a-InGaO (In:Ga = 1:5), O atom (neighbours Ga at 1.83 Å (which has 4 O), Ga at 1.84 Å (4 O), Ga at 1.95 Å (5 O)), quenched, defect-free, sample ID 7, 1 eV broadening applied, energy calibrant: measured ZnO peak / r2SCAN with half a core hole (remark: not checked against measurements; a learned potential made the glass) / O K-edge XAS peak cross-section (1st of 3 peaks) 1.16 Mb / O K-edge absorption cross section at the 2nd of 3 peaks 0.96 Mb / O K-edge XANES intensity at the top of peak 3 of 3 (as a cross section) 0.68 Mb
a-InGaZnO$_4$ model prepared by cooling at 270 K/ps, O atom (neighbours Ga at 1.92 Å (which has 5 O), Zn at 1.94 Å (4 O), Zn at 2.08 Å (5 O), In at 2.36 Å (6 O)), quenched, defect-free, sample ID 7, 1 eV broadening applied, energy calibrant: measured ZnO peak / LAK with a full core hole on r2SCAN geometries (remark: not checked against measurements; a learned potential made the glass) / O K-edge XAS peak cross-section (1st of 3 peaks) 1.08 Mb / O K-edge absorption cross section at the 2nd of 3 peaks 0.67 Mb / O K-edge XANES intensity at the top of peak 3 of 3 (as a cross section) 0.65 Mb